Calculated properties

1. TaHf2YO8 in I-4: r2SCAN volume 11.5 Å³ per atom
2. ZnMnS2 in Cm, +0.75% (001) biaxial strain: PBEsol largest Mn–ligand distance in the first coordination shell 2.371 Å, out-of-plane strain ε⊥ for the (001) orientation -0.627 %
3. InSb in F-43m, on the lattice of GaSb: PBEsol Poisson's ratio (Voigt–Reuss–Hill average) 0.420, polycrystalline longitudinal elastic wave velocity vl 4.208 km/s, polycrystalline transverse sound velocity 1.560 km/s, Debye temperature from elastic constants 172.6 K [experiment: unstrained InSb (sphalerite, F-43m): Poisson's ratio 0.27; unstrained InSb (zincblende, F-43m): Debye temperature 200 K (0 K)]
4. BiNi3Mn3P2 in P-6: PBE volume 13.5 Å³ per atom
5. TiTaSiGe in Pmmm, -2% biaxial strain in the (001) plane: MACE-MPA-0 (machine-learned potential) ΔE vs. the undeformed cell 6.838 meV per atom, direction-averaged in-plane stress σip (positive for tension) -3.557 GPa
6. VGeGa in Fdd2: AM05 E_form -0.25 eV/atom
7. Ga4TeSe2S in P3m1, P3m1 order with 12% unlike pairs: LDA (remark: doubtful: it includes the strain energy of another functional's geometry) total energy with respect to the P3m1 configuration with 0% unlike-atom pairs 0.671 meV per atom
8. NaAlCrO4 in P213: PBE+U lattice parameter a 7.660 Å
9. Fe2GeC4 in Fd-3m: PBEsol net magnetic moment μ 0.37 μB/atom
10. ScCrO3 in R3c, spins alternating (10-10) planes: PBE+U (remark: doubtful: it includes the strain energy of another functional's geometry) energy difference ΔE relative to the ferromagnetically initialised solution 18.91 meV per Cr atom
11. ordered TlGaSe0.5Te1.5 in Cmcm: PET-OMat-S (machine-learned potential) highest Gamma-point phonon wavenumber of the calculated cell 232.2 cm^-1, relative energy E_rel (reference: Fmm2 ordering) -0.907 meV per atom
12. ordered Hg0.5Zn0.5Te in P-4m2: PBE elastic modulus C44 22.90 GPa
13. In7P5As2 in R3m, uniaxially strained by -2.4% along [0001]: PBEsol lattice parameter a 4.224 Å, cell parameter along the c axis 70.28 Å, crystallographic density Dx 5.084 g/cm^3, average nearest-neighbor distance ⟨dNN⟩ 2.542 Å, shortest bond length from P to its first coordination sphere 2.521 Å, largest P–ligand distance in the first coordination shell 2.557 Å
14. Ni9Pt2Pd in P4/mmm: r2SCAN N(E) within ~0.4 eV of EF 1.261 states/eV per atom, spin polarization near the Fermi level -74.48 %, maximum local spin moment 0.877 Bohr magnetons
15. MgNa2Se2 in Ibam, uniaxially strained by -2.4% along [001]: PBEsol CBM effective mass 0.21 m_e
16. CoRuSi4 in R-3m: r2SCAN N(E) within ~0.2 eV of EF 0.337 states/eV per atom
17. Ca2SbTaO6 in I4/m, P = 2 GPa: PBE volume 13.8 Å³ per atom
18. Ni3Zr in Pm-3m: PBEsol polycrystalline longitudinal elastic wave velocity vl 5.722 km/s, polycrystalline transverse sound velocity 2.864 km/s, Debye temperature from elastic constants 410.8 K
19. L12 PtNi3 in Pm-3m, on the lattice of PtCu3: PBE net magnetic moment μ 0.64 μB/atom [experiment: unstrained PtNi3 (Cu3Au type (L1_2), ordered, Pm-3m): saturation moment per atom 0.38 μB (annealed, ordered; extrapolated to 0 K)]
20. PbSi3 in R3m: r2SCAN calculated VBM–CBM gap 0.00 eV
21. rocksalt indium nitride in Fm-3m: PBEsol Debye temperature from elastic constants 501.0 K [experiment: InN (P63mc): Debye temperature 660 K (calorimetric, fit over narrow temperature range, heat capacity Debye fit)]
22. AlSi2NbO8 in I-4m2: HSE06 calculated VBM–CBM gap 4.70 eV
23. cobalt aluminide in R-3m, uniaxially strained by +0.75% along [11-20]: PBEsol cell parameter along the c axis 11.50 Å, crystallographic density Dx 5.960 g/cm^3, average nearest-neighbor distance ⟨dNN⟩ 2.461 Å, shortest bond length from Al to its first coordination sphere 2.461 Å, largest Al–ligand distance in the first coordination shell 2.702 Å, strain averaged over the two transverse directions -0.281 % [experiment: unstrained CoAl (Pm-3m): density 6.04 g/cm³]
24. rocksalt silicon carbide: PBE (remark: doubtful: it includes the strain energy of another functional's geometry) E_form 0.52 eV/atom [experiment: SiC (phase not stated): formation enthalpy -65.3 kJ/mol (298 K)]